DFT results

Q: What does r2SCAN+rVV10 give for lithium aluminum tetrafluoride (LiAlF4) (P21/c, No. 14)?
A: The net magnetic moment is 0.0 μB/atom.

Task: estimate the r2SCAN meta-GGA result for RbNaSiO3 (P21).
Answer: net magnetic moment 0.0 μB/atom

Q: What does r2SCAN meta-GGA give for strontium amide (Sr(NH2)2) (I41/amd, No. 141)?
A: The net magnetic moment is 0.0 μB/atom.

Q: What does r2SCAN+rVV10 give for tantalum(V) oxide (Ta2O5) (C2, No. 5)?
A: The net magnetic moment is 0.0 μB/atom.

Task: estimate the DFT (PBEsol) result for rock-salt zinc monoxide (Fm-3m, No. 225).
Answer: net magnetic moment 0.0 μB/atom
Experimentally, ZnO (P63mc) has a saturation moment per atom of 0.0045 μB (298 K, defect-induced, 480 nm sputtered oxygen-tuned film; thicker films diamagnetic, SQUID magnetometry).

Q: What does r2SCAN+rVV10 give for CdBa5C12O12N12 (R-3, No. 148)?
A: The net magnetic moment is 0.0 μB/atom.

Q: What does DFT (PBEsol) give for metaboric acid (HBO2) (P212121, No. 19)?
A: The net magnetic moment is 0.0 μB/atom.

Task: estimate the r2SCAN meta-GGA result for Cu4BaSb2 (R-3m, No. 166).
Answer: net magnetic moment 0.0 μB/atom

Task: estimate the r2SCAN+rVV10 result for BeNF7 (Cmc21, No. 36).
Answer: net magnetic moment 0.0 μB/atom

Q: What does DFT (PBEsol) give for IrSc2Li (P4/mmm, No. 123)?
A: The net magnetic moment is 0.0 μB/atom.

Task: estimate the r2SCAN+D4 result for CuHgAlBr6 (P1).
Answer: net magnetic moment 0.0 μB/atom

Q: What does r2SCAN meta-GGA give for Ti2ZnCdO6 (R3, No. 146)?
A: The net magnetic moment is 0.0 μB/atom.

Task: estimate the r2SCAN+rVV10 result for Re3B2 (P-3m1).
Answer: net magnetic moment 0.0 μB/atom

Task: estimate the r2SCAN+rVV10 result for Li4Na2S3 (Amm2, No. 38).
Answer: net magnetic moment 0.0 μB/atom

Task: estimate the r2SCAN meta-GGA result for Tc3ReLu2 (P63/mmc, No. 194).
Answer: net magnetic moment 0.0 μB/atom

Q: What does r2SCAN+D4 give for hafnium(IV) sulfide (HfS2) (R-3m, No. 166)?
A: The net magnetic moment is 0.0 μB/atom.